DFT results

Compound & Space group & Functional & Result \\
\hline
Ba2CuSn3 & Fmmm & r2SCAN meta-GGA & partial DOS of Ba 5d states at EF per eV and Ba atom 0.23; partial DOS of Cu 3d states at EF per eV and Cu atom 0.034; partial DOS of Sn 5s states at EF per eV and Sn atom 0.006; partial DOS of Sn 5p states at EF per eV and Sn atom 0.20 \\
Ba2Sr6Ni & Fm-3m & r2SCAN meta-GGA & partial DOS of Ba 5d states at EF per eV and Ba atom 0.95; partial DOS of Sr 4d states at EF per eV and Sr atom 0.52; partial DOS of Ni 3d states at EF per eV and Ni atom 0.077 \\